DFT results

Task: estimate the rev-vdW-DF2 result for a vacancy of Te in free-standing monolayer GaTe (remark: such values missed their lab check).
Answer: transition level above valence band (0/-1) 1.32 eV, transition level below conduction band (0/-1) 0.13 eV, transition level relative to the vacuum level (0/-1) -4.18 eV, transition level above valence band (-1/-2) 1.87 eV, transition level below conduction band (-1/-2) -0.42 eV and transition level relative to the vacuum level (-1/-2) -3.63 eV

Q: What does DD-RSH-CAM give for the point defect $\mathrm{Rh_{Ti}}$ in tetragonal barium titanate (No. 99) (remark: the perfect host is probably unstable at 0 K; less sure for a partly filled d or f shell; a charge may not be stable)?
A: The transition level above valence band (+1/0) is 1.35 eV, the transition level below conduction band (+1/0) is 3.00 eV, the transition level above valence band (0/-1) is 1.38 eV and the transition level below conduction band (0/-1) is 2.97 eV.

Q: What does DD-r2SCAN give for $\mathrm{In_{Si}}$-$\mathrm{V_{Si}}$ in silicon-I (N↑ − N↓ equivalent to 1 μB at q = 0 and 2 μB at q = -1) (remark: it has rearranged away from the named sites; the spin is unsure)?
A: The transition level above valence band (0/-1) is 0.57 eV and the transition level below conduction band (0/-1) is 0.57 eV.

Q: What does DFT-HSE06 give for free-standing 2H-phase WSe$_{2}$ monolayer with one Se atom replaced by O$_{2}$ (remark: such values missed their lab check)?
A: The transition level above valence band (0/-1) is 2.23 eV, the transition level below conduction band (0/-1) is -0.16 eV and the transition level relative to the vacuum level (0/-1) is -3.24 eV.

Q: What does DD-RSH-CAM give for the point defect $\mathrm{N_{Se}}$ in zinc-blende ZnSe (remark: this method missed its lab check)?
A: The transition level above valence band (0/-1) is 0.29 eV and the transition level below conduction band (0/-1) is 2.79 eV.
Experimentally, ZnSe (F-43m) has a defect level above the valence band of 110 meV (for N, acceptor, N on Se site) and a defect level above the valence band of 110 meV (for N, acceptor).

Q: What does DFT-HSE06 give for $\mathrm{V_{O}}$-$\mathrm{V_{O}}$ in ferroelectric orthorhombic hafnium oxide (lowest formation energy configuration for each q) (remark: its two charges lie on unlike sites or axes; not checked against measurements)?
A: The transition level above valence band (-2/-4) is 5.40 eV.

Task: estimate the DD-RSH-CAM result for the point defect $\mathrm{As_{Mo}}$ in 2H-molybdenum diselenide (remark: not converged with the cell's size; a charge may not be stable; this method missed its lab check).
Answer: transition level above valence band (+1/0) 0.06 eV and transition level below conduction band (+1/0) 1.33 eV

Q: What does DFT-HSE06 give for the point defect $\mathrm{Mg_{Si}}$ in sinoite (disilicon dinitride oxide) (remark: a charge may not be stable; the carriers may be the host's own; the host's gap may be too narrow)?
A: The transition level above valence band (+2/0) is 0.57 eV and the transition level below conduction band (+2/0) is 6.03 eV.

Q: What does DFT-HSE06 give for the point defect $\mathrm{S_{O}}$ in bixbyite indium oxide (No. 206) (spin-polarized, total moment 0 μB at charge state +4 and 1 μB at charge state +3, not the lowest-energy structure but a metastable one at charge state +4) (remark: the same atoms are lower as another defect; one charge is never the lowest (negative U))?
A: The transition level above valence band (+4/+3) is 0.57 eV and the transition level below conduction band (+4/+3) is 2.03 eV.

Q: What does DFT-HSE06 give for the point defect $\mathrm{Re_{B}}$ in h-boron nitride (No. 194) (remark: spin-orbit coupling matters here, and is left out; less sure for a partly filled d or f shell; a charge may not be stable; the host's gap may be too narrow)?
A: The transition level above valence band (-1/-2) is 5.22 eV and the transition level below conduction band (-1/-2) is 0.29 eV.

Q: What does r2SCAN with HSE06 band edges + a hydrogenic model with r2SCAN's band mass give for the point defect $\mathrm{Zn_{Ga}}$ in CuAu-ordered GaAlAs$_{2}$ (No. 115) (ordered alloy) (remark: this method missed its lab check)?
A: The transition level above valence band (0/-1) is 0.04 eV and the transition level below conduction band (0/-1) is 1.81 eV.

Task: estimate the DFT-HSE06 result for As on Se's site in free-standing monolayer 1T-PtSe2 (remark: a charge is only barely stable; such values missed their lab check).
Answer: transition level above valence band (+1/0) 0.02 eV, transition level below conduction band (+1/0) 1.96 eV and transition level relative to the vacuum level (+1/0) -6.11 eV